crystal; system; method; remark; ECoN(Ti); maximum Ti displacement from the ideal position [angstrom]; average length of the bonds to hafnium [angstrom]; shortest Hf–ligand distance [angstrom]; ECoN(Hf); maximum Hf displacement from the ideal position [angstrom]
Ruddlesden-Popper Sr4Ti3O10 with 2 Hf for Ti in 2 formula units; lowest arrangement found, stress-free, space group P21/c; r2SCAN+rVV10; "not checked against measurements; the Ruddlesden-Popper cell can't hold tilts that may lower it; its symmetry isn't settled"; 6; 0.12; 2.054; 2.038; 6; 0.00